Computed values

Compound, System, Theory, Result
rocksalt-structured AlN with 8.33% of its cation sites taken by Sr and 8.33% by Hf, "zero stress, one Al40Sr4Hf4N48 special quasirandom structure (SQS)", r²SCAN+rVV10, effective coordination number of nitrogen 5.1; mean bond length around N 2.051 Å
layered hexagonal Al0.67Sc0.33N (layers constrained to be planar) co-doped with 2.08% Si on the cation sublattice and 2.08% C on the anion sublattice, "zero stress, one Al31Sc16SiCN47 special quasirandom structure (SQS)", r²SCAN+rVV10, effective coordination number of nitrogen 4.5; mean bond length around N 2.008 Å; effective coordination number of carbon 4.1; mean bond length around C 2.002 Å
zinc blende GaN with Li on 2.08% of the cation sites and Hf on 4.17% of the cation sites, "stress-free, one quasi-random Ga45Hf2LiN48 cell", r²SCAN+rVV10, effective coordination number of nitrogen 4.0; mean bond length around N 1.951 Å
"sphalerite-type AlN with Ga and Y occupying 4.17% and 4.17% of the cation sublattice, respectively", "zero stress, one Al44Ga2Y2N48 special quasirandom structure (SQS)", r²SCAN+rVV10, effective coordination number of nitrogen 3.9; mean bond length around N 1.901 Å
"Ca/Ti co-substituted AlN in the layered hexagonal phase, kept flat, with cation-site fractions of 16.7% and 16.7%, respectively", "lattice-matched in plane to wurtzite (0001), biaxially strained by -1%, one SQS supercell (Al32Ca8Ti8N48)", r²SCAN+rVV10, effective coordination number of nitrogen 3.2; mean bond length around N 1.859 Å
"Mg/Ge co-substituted AlN in the layered hexagonal phase, kept flat, with cation-site fractions of 8.33% and 8.33%, respectively", "zero stress, one Al40Mg4Ge4N48 special quasirandom structure (SQS)", r²SCAN+rVV10, effective coordination number of nitrogen 4.6; mean bond length around N 1.953 Å
layered hexagonal (held flat) GaN with Ca on 8.33% of the cation sites and Si on 8.33% of the cation sites, "clamped to the wurtzite phase's (0001) plane at +2% biaxial strain, one quasi-random Ga40Ca4Si4N48 cell", r²SCAN+rVV10, effective coordination number of nitrogen 3.2; mean bond length around N 1.891 Å
"sphalerite-type GaN with Ca and Nb occupying 33.3% and 16.7% of the cation sublattice, respectively", "zero stress, one Ga24Ca16Nb8N48 special quasirandom structure (SQS)", r²SCAN+rVV10, effective coordination number of nitrogen 3.1; mean bond length around N 1.994 Å